First-principles data

We ran LDA on r2SCAN+rVV10 geometries on a freestanding (001)-oriented Hf₀.₅Zr₀.₅O₂ thin film 6 cation layers thick, cut from the ferroelectric orthorhombic Pca2_1 phase (c polar axis, Hf and Zr ordered in alternate planes, 1×2 lateral cell, 2 pairs of OH⁻ (positive face) and H⁺ (negative face), 2 Lu at Hf sites plus 1 O vacancy per 53 Å² cell, dopants in the surface cation layer of the negative face) (remark: not checked against measurements) and found that its solution energy of Lu taking up bixbyite Lu₂O₃ and giving off monoclinic HfO₂ is -0.391 eV per Lu.